An N atom (in C5H9N2, which has no bond to the surface; bonded to 3 C; one of 2 alike) of reacted 1,3-dimethylimidazol-2-ylidene (turned into C5H9N2 (with H from the slab, with no bond to the surface)) on α-cristobalite SiO2(101) with 4.9 Q³ silanols/nm² (θ = 0.61 nm⁻²) was studied in r2SCAN ΔSCF on r2SCAN+rVV10 geometries (remark: its lab check passed, but had no case like this; other products may be lower), where its core-level N 1s binding energy (from the vacuum level of the adsorbate-free surface, calibrated to one measured line) equals 407.70 eV.

Within DFT-HSE06, the Ru(Hf) defect in monoclinic HfO2 [P2_1/c, No. 14] (total magnetic moment 1 μB for q = -3 and 0 μB for q = -4, metastable configuration at q = -3) (remark: one charge is never the lowest (negative U)) is found to have a mass-weighted displacement ΔQ between the charge states (-3/-4) of 9.27 amu^½ Å and a largest displacement of an atom between the charge states (-3/-4) of 0.94 Å.

Within DFT-r2SCAN, molecular O2 at an interstitial site in a-In-Ga-O (In:Ga atomic ratio 1:1) (at a site beside a void where it rests at charge 0 as a triplet O2 molecule, with O bonded to In at 2.43 Å, and O bonded to In at 2.42 Å, Fermi level at the conduction band minimum, against O2 gas) (remark: a learned potential made the glass; not checked against measurements, and a related check on crystals missed; without dispersion; one site in one model) is found to have a formation energy (charge 0) of 1.33 eV, a formation energy (charge -1) of 0.71 eV and a formation energy (charge -2) of 0.68 eV.

an O vacancy in amorphous In-Zn oxide (In:Zn = 5:1) (174-atom sample no. 7, Fermi level at the conduction band minimum, against ½O2) was studied in HSE06 (relaxed in HSE06) (remark: a learned potential made the glass; not checked against measurements; the highest saddle's energy is only estimated; corrected for the glass's own relaxation), where its lowest formation energy plus long-range migration barrier (charge +2) equals 1.76 eV.